Computed values

r2SCAN run on SiC (F-43m), under (111)[11-2] shear, all other stress components relaxed finished: strain along the plane normal under 21% shear = -0.1 %, strain along the plane normal under 24.5% shear = -0.2 %, strain along the plane normal under 28% shear = -0.3 %, strain along the plane normal under 31.5% shear = -0.5 %, strain along the plane normal under 35% shear = -0.6 %, strain along the plane normal under 38.5% shear = -0.7 %
r2SCAN run on AlN (P63mc), ordered alloy with S on 1 of 8 N sites, wurtzite structure, neutral Al8N7S cell of symmetry P3m1, in shear on (10-10) along [-12-10], other stresses relaxed (remark: run without spin, though a magnetic state lies lower at the highest stress) finished: strain along the plane normal under 1.4% shear = 0.0 %, strain along the plane normal under 3.5% shear = 0.1 %, strain along the plane normal under 7% shear = 0.4 %, strain along the plane normal under 10.5% shear = 0.9 %, strain along the plane normal under 14% shear = 1.5 %, strain along the plane normal under 17.5% shear = 2.2 %
r2SCAN run on Ga2O3 (C2/m), β-Ga₂O₃ prototype, setting b < c < a, β = 104°, shear in the (100)[011] slip system, other σ_ij = 0 finished: strain along the plane normal under 21% shear = 4.9 %, strain along the plane normal under 21.9% shear = 5.8 %, strain along the plane normal under 22.3% shear = 6.2 %
r2SCAN run on LiNbO3 (R3c), LiNbO3-type structure, in shear on (0001) along [1-100], other stresses relaxed finished: strain along the plane normal under 1.4% shear = 0.0 %, strain along the plane normal under 3.5% shear = 0.1 %, strain along the plane normal under 7% shear = 0.4 %, strain along the plane normal under 10.5% shear = 0.9 %, strain along the plane normal under 12.2% shear = 1.2 %, strain along the plane normal under 14% shear = 1.6 %
r2SCAN run on BN (F-43m), under (111)[1-10] shear, all other stress components relaxed finished: strain along the plane normal under 21% shear = 1.4 %, strain along the plane normal under 24.5% shear = 1.8 %, strain along the plane normal under 28% shear = 2.4 %, strain along the plane normal under 28.9% shear = 2.9 %, strain along the plane normal under 29.3% shear = 3.3 %
r2SCAN run on GaAs (F-43m), in biaxial tension in (111), equal strains in the plane, free along its normal finished: ε_⊥ at biaxial strain ε_∥ = 12% = -4.1 %, ε_⊥ at biaxial strain ε_∥ = 14% = -4.8 %, ε_⊥ at biaxial strain ε_∥ = 16% = -5.3 %, ε_⊥ at biaxial strain ε_∥ = 18% = -5.8 %, ε_⊥ at biaxial strain ε_∥ = 20% = -6.3 %, ε_⊥ at biaxial strain ε_∥ = 22% = -6.7 %
r2SCAN run on Ge (Fd-3m), ordered alloy formed by replacing 1 out of every 2 Ge atoms with Si, cell formula GeSi, SG F-43m, charge 0, shear plane (111), shear direction [11-2], other σ_ij = 0 finished: strain along the plane normal under 1.4% shear = 0.0 %, strain along the plane normal under 3.5% shear = 0.0 %, strain along the plane normal under 7% shear = 0.1 %, strain along the plane normal under 10.5% shear = 0.2 %, strain along the plane normal under 14% shear = 0.2 %, strain along the plane normal under 17.5% shear = 0.2 %
r2SCAN run on Al2O3 (R-3c), corundum prototype, shear system (0001)[2-1-10], all other strains free to relax finished: strain along the plane normal under 19.2% shear = 2.5 %, strain along the plane normal under 21% shear = 4.6 %
r2SCAN run on Cu (Fm-3m), relaxed (111)[11-2] shear, constant hydrostatic P = 8 GPa, stress and strain measured from the pressurized state finished: strain along the plane normal under 1.4% shear = 0.0 %, strain along the plane normal under 3.5% shear = 0.0 %, strain along the plane normal under 7% shear = 0.1 %, strain along the plane normal under 10.5% shear = 0.2 %, strain along the plane normal under 11.4% shear = 0.2 %, strain along the plane normal under 12.2% shear = 0.2 %
r2SCAN run on Mo (Im-3m), under (112)[11-1] shear, all other stress components relaxed finished: strain along the plane normal under 21% shear = 5.1 %, strain along the plane normal under 24.5% shear = 5.8 %
r2SCAN run on WC (P-6m2), WC prototype, fully relaxed shear in the (0001)[1-100] slip system finished: strain along the plane normal under 1.4% shear = 0.0 %, strain along the plane normal under 3.5% shear = 0.0 %, strain along the plane normal under 7% shear = 0.2 %, strain along the plane normal under 10.5% shear = 0.4 %, strain along the plane normal under 12.2% shear = 0.6 %, strain along the plane normal under 14% shear = 0.7 %
r2SCAN run on Au (Fm-3m), under (001)[110] shear, all other stress components relaxed (remark: past the first instability in r2SCAN) finished: strain along the plane normal under 10.5% shear = 3.6 %, strain along the plane normal under 12.2% shear = 4.4 %, strain along the plane normal under 14% shear = 5.2 %, strain along the plane normal under 15.8% shear = 6.0 %, strain along the plane normal under 17.5% shear = 6.7 %
r2SCAN run on C (Fd-3m), in biaxial tension in (110), equal strains in the plane, free along its normal finished: ε_⊥ at biaxial strain ε_∥ = 12% = -0.7 %, ε_⊥ at biaxial strain ε_∥ = 14% = -0.8 %, ε_⊥ at biaxial strain ε_∥ = 16% = -1.0 %, ε_⊥ at biaxial strain ε_∥ = 18% = -1.2 %, ε_⊥ at biaxial strain ε_∥ = 20% = -1.6 %
r2SCAN run on CoSi2 (Fm-3m), C1 (fluorite) structure, balanced biaxial tensile strain in (100), out-of-plane lattice spacing relaxed (remark: past the first instability in r2SCAN) finished: ε_⊥ at biaxial strain ε_∥ = 14% = -9.2 %, ε_⊥ at biaxial strain ε_∥ = 16% = -9.8 %, ε_⊥ at biaxial strain ε_∥ = 18% = -10.4 %, ε_⊥ at biaxial strain ε_∥ = 20% = -10.9 %, ε_⊥ at biaxial strain ε_∥ = 22% = -11.2 %, ε_⊥ at biaxial strain ε_∥ = 24% = -11.7 %
r2SCAN run on HfO2 (P21/c), baddeleyite structure, a < b < c, β = 100°, (011)[100] shear, all other stress components relaxed finished: strain along the plane normal under 1.4% shear = 0.1 %, strain along the plane normal under 3.5% shear = 0.2 %, strain along the plane normal under 7% shear = 0.5 %, strain along the plane normal under 8.8% shear = 0.6 %, strain along the plane normal under 10.5% shear = 0.8 %, strain along the plane normal under 11.4% shear = 1.0 %
r2SCAN run on GaN (P63mc), ordered alloy formed by replacing 1 out of every 2 Ga atoms with Sc, wurtzite phase, neutral P3m1 GaScN2 cell with complete (0001) layers of Sc, sheared on the (10-10) plane in the [-12-10] direction, remaining stresses relaxed to zero finished: strain along the plane normal under 1.4% shear = 0.0 %, strain along the plane normal under 3.5% shear = 0.2 %, strain along the plane normal under 7% shear = 0.6 %, strain along the plane normal under 10.5% shear = 1.3 %, strain along the plane normal under 14% shear = 2.2 %, strain along the plane normal under 17.5% shear = 3.1 %